DFT results

PBE0-D3(BJ) predicts that the gas-phase reaction In(dmap) + H2O → In(OH) + Hdmap (dmap: 1-dimethylamino-2-propoxo) (remark: not checked against measurements; the saddle lies below the separated products; the reactants first form a complex; the barrier from the reactants' complex may be much higher) has an activation enthalpy at 298 K (one step, from separated reactants) of -40.6 kJ/mol and an activation entropy at 298 K and 1 bar (one step, from separated reactants) of -159 J/(mol K).

ωB97M-V//ωB97X-D3(BJ) gives the gas-phase reaction HfCp2Cl2 + SiH3OH → Hf(OSiH3)Cp2Cl + HCl (second reactant: a molecular model of a lone silanol, in its smallest model; surface modeled: silica) (remark: not checked against measurements; the saddle lies below the separated products) an activation enthalpy at 298 K (from separated reactants, singlet path) of 2.9 kJ/mol.

ωB97M-V//PBE0-D3(BJ) predicts that the gas-phase reaction NbMe5 + H2O → NbMe4(OH) + CH4 (remark: not checked against measurements; the barrier from the reactants' complex may be much higher) has an activation enthalpy at 298 K (one step, from separated reactants) of 14.2 kJ/mol, a Gibbs energy of activation at 298 K and 1 bar (one step, from separated reactants) of 64 kJ/mol, a Gibbs energy of activation at 500 K and 1 bar (one step, from separated reactants) of 96 kJ/mol and a Gibbs energy of activation at 700 K and 1 bar (one step, from separated reactants) of 128 kJ/mol.

PBE0-D3(BJ)//ωB97X-D3(BJ) gives the gas-phase abstraction Cu(iPr-amd) + H → Cu(CH3CH(CH2)NC(CH3)NCH(CH3)CH3) + H2 (iPr-amd: N,N'-diisopropylacetamidinate) (remark: the same calculation in ωB97M-V missed its lab check on activation energies) an activation enthalpy at 298 K (from separated reactants, doublet path) of -5.9 kJ/mol.

ωB97M-V//PBE0-D3(BJ) predicts that the gas-phase reaction Rh(hfac)3 + H2 → RhH(hfac)2 + Hhfac (hfac: hexafluoroacetylacetonato) (remark: not checked against measurements; oxidative addition wasn't searched) has an activation enthalpy at 298 K (one step, from separated reactants) of 149.4 kJ/mol, a Gibbs energy of activation at 298 K and 1 bar (one step, from separated reactants) of 175 kJ/mol, a Gibbs energy of activation at 500 K and 1 bar (one step, from separated reactants) of 194 kJ/mol and a Gibbs energy of activation at 700 K and 1 bar (one step, from separated reactants) of 213 kJ/mol.

PBE0-D3(BJ) gives the gas-phase reaction Ir(Me-amd)(C2H4)2 + NH3 → Ir(NH2)(C2H4)2 + HMe-amd (Me-amd: N,N'-dimethylacetamidinato) (remark: not checked against measurements; the saddle lies below the separated products; the reactants first form a complex; the barrier from the reactants' complex may be much higher) an activation enthalpy at 298 K (one step, from separated reactants) of -17.3 kJ/mol and an activation entropy at 298 K and 1 bar (one step, from separated reactants) of -183 J/(mol K).

ωB97M(2)//PBE0-D3(BJ) predicts that the gas-phase reaction CH2F2 → CHF + HF (remark: the same calculation in ωB97M-V missed its lab check on main-group barriers; the saddle lies below the separated products) has an activation enthalpy at 298 K (one step) of 328.1 kJ/mol.

PBE0-D3(BJ)//ωB97X-D3(BJ) predicts that the gas-phase reaction Si(CH3)3(N(CH3)2) + SiH(NH2)3 → SiH(CH3)3 + Si(NH2)3(N(CH3)2) (second reactant: a molecular model of a hydride on nitride; surface modeled: silicon nitride) (remark: not checked against measurements) has an activation enthalpy at 298 K (from separated reactants, singlet path) of 90.0 kJ/mol.

CCSD(T)//PBE0-D3(BJ) predicts that the gas-phase reaction Zn(nBu)Cl → ZnHCl + C4H8 (C4H8: 1-butene) (remark: not checked against measurements) has an activation enthalpy at 298 K (one step) of 197.9 kJ/mol.

ωB97M(2)//PBE0-D3(BJ) predicts that the gas-phase reaction Al(CH3CH(CH2)CH3)2(CH3O) → Al(CH3CH(CH2)CH3)(CH3O)(CH3) + CH3CHCH2 (remark: the same calculation in ωB97M-V missed its lab check on main-group barriers) has an activation enthalpy at 298 K (one step) of 166.7 kJ/mol.

PBE0-D3(BJ) gives the gas-phase reaction Zn(OMe)2 + H2O → Zn(OH)(OMe) + MeOH (remark: not checked against measurements; the saddle lies below the separated products; the reactants first form a complex; the barrier from the reactants' complex may be much higher) an activation enthalpy at 298 K (one step, from separated reactants) of -28.4 kJ/mol and an activation entropy at 298 K and 1 bar (one step, from separated reactants) of -148 J/(mol K).

r2SCAN-D4//ωB97X-D3(BJ) predicts that the silylation channel of the gas-phase RhH(CO)4 + Si2H6 reaction leading to Rh(SiH3)(CO)4 + SiH4 (remark: not checked against measurements) has an activation enthalpy at 298 K (from separated reactants, singlet path) of 172.0 kJ/mol.

r2SCAN-D4//PBE0-D3(BJ) predicts that the gas-phase reaction Mg(OEt)2 + NH3 → Mg(NH2)(OEt) + EtOH (remark: not checked against measurements; the saddle lies below the separated products; the reactants first form a complex; the barrier from the reactants' complex may be much higher) has an activation enthalpy at 298 K (one step, from separated reactants) of -44.3 kJ/mol.

r2SCAN-D4//PBE0-D3(BJ) gives the gas-phase reaction PH2(NHtBu) → PH + tBuNH2 (remark: not checked against measurements; the products need a change of spin) an activation enthalpy at 298 K (one step) of 212.0 kJ/mol.

ωB97M-V//PBE0-D3(BJ) predicts that the gas-phase reaction BiH2Et → BiH + C2H6 (remark: not checked against measurements; a structure keeps a stray imaginary mode; the products need a change of spin) has an activation enthalpy at 298 K (one step) of 148.4 kJ/mol, a Gibbs energy of activation at 298 K and 1 bar (one step) of 146 kJ/mol, a Gibbs energy of activation at 500 K and 1 bar (one step) of 145 kJ/mol and a Gibbs energy of activation at 700 K and 1 bar (one step) of 145 kJ/mol.

PBE0-D3(BJ) gives the gas-phase reaction Pb(NEtMe)4 → Pb(NHMe)(NEtMe)3 + C2H4 (remark: not checked against measurements) an activation enthalpy at 298 K (one step) of 228.4 kJ/mol and an activation entropy at 298 K and 1 bar (one step) of 2 J/(mol K).